formula & space group & system & expt. & theory & remark & result \\
\hline
BiMnO2S & P4mm & - & - & PBE & - & D_calc 6.643 g/cm³; average nearest-neighbour interatomic distance 2.147 angstrom; a-axis lattice constant 3.803 angstrom; lattice parameter c 5.669 angstrom; Mn-site bond length averaged over the 5 nearest neighbours 2.054 angstrom \\
TiZr3Se4Te4 & P3m1 & - & - & LDA & doubtful: it includes the strain energy of another functional's geometry & formation enthalpy -1.11 eV/atom \\
Eu₂Fe₁₇B₃ & R-3m, no. 166 & - & - & PBE+U & - & largest single-site spin moment (m_max) 6.730 μ_B \\
NaAsS2 & R-3m & at 4.5 GPa & - & PBE+D3 & - & elastic stiffness c33 103.5 GPa; elastic stiffness c44 47.92 GPa \\
HfGeSi₄N₈ & R3m, no. 160 & - & - & LDA & - & CBM effective mass 0.37 m_0 \\
PbSi₇ & R3m, no. 160 & - & - & r2SCAN & - & density of states N(E) averaged over approximately EF ± 0.2 eV 0.110 states/eV per atom \\
PbSi₅C₅Sn & P3m1, no. 156 & - & - & SevenNet-l3i5 (machine-learned potential) & without LO-TO splitting & highest phonon wavenumber at q = 0 (without LO–TO splitting) 793 1/cm \\
Pb₂TiVS₆ & Pmm2, no. 25 & +1.6% biaxial strain in the (001) plane & - & r2SCAN & - & net spin moment 0.10 μ_B/atom \\
CdZnTe₂ & P3m1, no. 156 & - & - & PBEsol & - & hole effective mass (harmonic mean over directions) 0.180 m_0 \\
VReS₄ & - & nanosheet, +2% biaxial strain in its plane & - & BLYP & - & VBM depth below vacuum 5.32 eV \\
Pb₂SSe & R-3m, no. 166 & +1.5% biaxial strain in the (0001) plane & - & PET-MAD-S 1.6 (machine-learned potential) & - & atomic volume 28.5 Å3/atom \\
H₂SiMoO₆ & R-3, no. 148 & - & - & HSE06 & - & computed min. direct gap 2.760 eV \\
GaAlN₂ & P3m1, no. 156 & +1.5% biaxial strain in the (0001) plane & - & PBEsol & without LO-TO splitting & highest phonon wavenumber at q = 0 (without LO–TO splitting) 804 1/cm \\
Mg₃ZnO₄ & R-3m, no. 166 & -0.5% uniaxial strain along [11-20] & - & MACE-MPA-0 (machine-learned potential) & - & atomic volume 9.7 Å3/atom \\
Ba₂LaRuO₆ & P-1, no. 2 & - & - & PBE0 & - & net spin moment 0.30 μ_B/atom \\
NiFe & P-6m2, no. 187 & - & Fe0.5Ni0.5 (alloy, Fm-3m): ordered moment 2.6 μB (for Fe, neutron diffraction and magnetometry) & optB88-vdW & - & density of states N(E) averaged over approximately EF ± 0.2 eV 0.951 states/eV per atom; mean Fermi velocity ⟨vF⟩ 3.103 10⁵ m/s; spin polarisation of the electronic states near the Fermi level -52.14 %; largest single-site spin moment (m_max) 2.430 μ_B \\